First-principles data

compound & space group & theory & isotropic shear modulus μ (Hill approximation) [GPa] & E$_{VRH}$ [GPa] & C11 [GPa] & C12 [GPa] & C44 [GPa] \\
\hline
K$_3$SbTe$_4$ & No. 217 & PBE+D4 & 5.64 & 14.94 & 26.44 & 8.21 & 4.04 \\